compound & symmetry & case & theory & remark & result \\
\hline
BaPt$_{2}$Al$_{2}$ & I4/mmm, no. 139 & (101) slab, thickness t = 8.0 Å & WC & doubtful & density of states within about 0.2 eV of the Fermi level 0.662 states/eV per atom \\
IrRh2Pt & P4/mmm & (110) surface, 7.6 Å film & HSE06 & - & calculated band gap 0.00 eV \\
Ag$_{5}$In & P-62m, no. 189 & Ga$_\text{In}$, substituted fraction x = 1/6 & PBEsol & - & density of states within about 0.4 eV of the Fermi level 0.276 states/eV per atom \\
RuAl$_{2}$ & Fddd, no. 70 & Na$_\text{Al}$, dopant: Na, 3.12% & PBEsol & - & calculated gap between filled and empty levels 0.000 eV \\
ordered Cs$_{1.5}$Rb$_{0.5}$KSb & P3m1, no. 156 & - & PET-MAD-S 1.6+D3(BJ) (machine-learned potential) & - & shear modulus (Hill average) 7.08 GPa; Young's modulus (Hill average) 17.33 GPa; elastic constant C11 21.08 GPa; elastic constant C12 7.22 GPa; elastic constant C13 3.90 GPa; elastic constant C33 22.13 GPa \\
Y$_{4}$ZnSe$_{3}$ & I4/mmm, no. 139 & - & vdW-DF & - & density of states within about 0.4 eV of the Fermi level 0.490 states/eV per atom \\
IrNiCu$_{2}$Al$_{4}$ & Cmm2, no. 35 & neutral Ir$_\text{Ni}$, 32-site supercell, all Δμ = 0 relative to the elemental phases & HSE06 & doubtful: it includes the strain energy of another functional's geometry & formation energy -1.69 eV \\
Heusler TiCu$_{2}$Al & - & Pt$_\text{Al}$, substituted fraction x = 1/8 & TM & - & density of states within about 0.4 eV of the Fermi level 0.402 states/eV per atom \\
BaRh$_{2}$In & R-3m, no. 166 & (10-10) slab, thickness t = 4.0 Å & HSE06 & - & calculated band gap 0.00 eV \\
AgCu$_{2}$SbSe$_{4}$ & I-42m, no. 121 & neutral Ag$_\text{Se}$, 32-site supercell, all Δμ = 0 relative to the elemental phases & SG4 & doubtful: it includes the strain energy of another functional's geometry & formation energy 1.17 eV \\
BiSb$_{5}$Se$_{3}$Te$_{6}$ & P3m1, no. 156 & neutral Se$_\text{i}$, 45-site supercell, all Δμ = 0 relative to the elemental phases & MACE-MPA-0+D3(BJ) (machine-learned potential) & - & formation energy 1.10 eV \\
ordered TaW$_{0.5}$Mo$_{0.5}$C$_{2}$ & P3m1, no. 156 & - & r2SCAN & - & lattice constant a 2.972 Å; lattice constant c 11.41 Å; density 13.12 g/cm³; mean distance to the nearest neighbour 2.209 Å; shortest distance between two atoms 2.183 Å \\
InS & Pnnm, no. 58 & Ti$_\text{In}$, dopant: Ti, 25% & HISS & - & calculated gap between filled and empty levels 1.159 eV; net spin moment of the cell 1 μB; largest spin moment on one atom 0.938 μB \\
La2S3 & C2/m & neutral S interstitial, 30-atom cell, La-rich & r2SCAN+D3(BJ) & - & formation energy 4.21 eV \\
GeSeTe & Pmm2, no. 25 & two-dimensional (2D) nanosheet, thickness of 5 layers & r2SCAN+D3(BJ) & - & cleavage energy 0.38 J/m² \\
SrAl$_{2}$Se$_{4}$ & Cccm, no. 66 & Sn$_\text{Al}$, substituted fraction x = 1/16 & PBEsol & - & calculated widest gap near the Fermi level 1.363 eV; calculated gap between filled and empty levels 0.155 eV \\
ZrPd$_{6}$Zn & P4/mmm, no. 123 & neutral O$_\text{i}$, 32-atom simulation cell & r2SCAN-L & - & density of states within about 0.4 eV of the Fermi level 0.548 states/eV per atom \\
Li2UBr6 & P-31c & - & LDA+U & not the ground state; doubtful & electron effective mass 8.73 electron masses \\
Pt$_{4}$Au$_{4}$MgAg$_{7}$ & R3m, no. 160 & - & r2SCAN & - & formation energy -0.13 eV per atom \\
MgCd$_{5}$S$_{2}$Se$_{4}$ & R3, no. 146 & In$_\text{Cd}$ (next to 1 S and 3 Se), substituted fraction x = 1/10 & HSE06 & - & calculated widest gap near the Fermi level 1.571 eV; calculated gap between filled and empty levels 0.000 eV \\
Ti$_{2}$NiPd$_{3}$Si$_{2}$Ge$_{2}$ & C2, no. 5 & - & PBEsol & - & density of states within about 0.4 eV of the Fermi level 0.625 states/eV per atom; energy of mixing from TiNi2SiGe and TiPd2SiGe in the I4mm structure 8.734 meV/atom \\
GeBi$_{4}$Te$_{7}$ & P-3m1, no. 164 & Ni$_\text{Bi}$ (site 2 of 2), substituted fraction x = 1/12 & PBEsol & doubtful: the moment doesn't fit the electron count, so bands are partly filled on this k-mesh & net spin moment of the cell 1.117 μB; largest spin moment on one atom 0.561 μB \\
Al$_{6}$Cu$_{2}$CoRh(11$\bar{2}$0) & P3m1 & 6.1 Å thick & vdW-DF & - & density of states within about 0.2 eV of the Fermi level 0.560 states/eV per atom \\
Na$_{3}$Ca$_{2}$BiO$_{6}$ & Fddd, no. 70 & (001) slab, thickness t = 5.0 Å & HSE06 & - & surface energy 1.01 J/m² \\
YCuF6 & R-3 & neutral O interstitial, 32-atom cell & HSE06 & - & calculated widest gap near the Fermi level 3.620 eV; calculated gap between filled and empty levels 2.611 eV; net spin moment of the cell 8 μB; largest spin moment on one atom 1.343 μB \\
Ti$_{5}$NbCo$_{4}$ & P4/mmm, no. 123 & (110) slab, thickness t = 8.3 Å & r2SCAN & doubtful & work function 4.14 eV \\
Hf2ZrVS8 & P2/m & - & r2SCAN & - & density of states within about 0.4 eV of the Fermi level 0.243 states/eV per atom; spin polarisation near the Fermi level 72.96 %; largest spin moment on one atom 1.233 μB \\
ordered Zn$_{0.5}$Hg$_{0.5}$Se & Cm, no. 8 & - & PBEsol & - & shear modulus (Hill average) 20.07 GPa; Young's modulus (Hill average) 53.92 GPa; highest zone-centre vibration of the computed cell 215.2 cm⁻¹; Poisson's ratio (Hill average) 0.344; longitudinal speed of sound in a polycrystal 3.490 km/s; transverse speed of sound in a polycrystal 1.704 km/s \\
W$_{2}$MoVO$_{8}$ & Cmm2, no. 35 & (100) slab, thickness t = 10.2 Å & PBEsol & doubtful & work function 4.42 eV \\
Sr4MoO6 & R-3c & - & PBEsol+DMFT & - & largest lasting moment of a d shell in the paramagnet 1.749 μB; largest instantaneous moment of a d shell 2.120 μB \\
Pb$_{4}$SnS$_{2}$Se$_{3}$ & Cm, no. 8 & (010) slab, thickness t = 4.2 Å & PBEsol & - & electron affinity 3.28 eV \\
GaAlAsSb & R3m & - & PBEsol & - & lowest optical phonon at the zone centre (negative if imaginary) 38.69 cm⁻¹ \\